First-principles data

| compound | system | theory | remark | saddle-point energy with respect to the gaseous reactant [eV] |
|---|---|---|---|---|
| the reaction CH3CH(CH3)OH* → CH3CH(CH3)O* + H* on Mo(110) precovered with 2.3 acac per nm² | 1.75 nm² cell, acac: acetylacetonate | r2SCAN+rVV10//rev-vdW-DF2 | the same calculation in rev-vdW-DF2 missed its lab check on clean surfaces' barriers; the layer has a lower arrangement that the search missed; any barrier to entering the layer is left out | -0.57 |
| reaction Ru(hfac)2(CO)2* → Ru(hfac)2(CO)* + CO* on Ru(0001) precovered with 13.2 Al per nm² | 1.59 nm² cell, hfac: hexafluoroacetylacetonate | optB88-vdW//rev-vdW-DF2 | the same calculation in rev-vdW-DF2 missed its lab check on clean surfaces' barriers; the surface itself rearranges; the search may have missed a lower arrangement of the layer | -2.77 |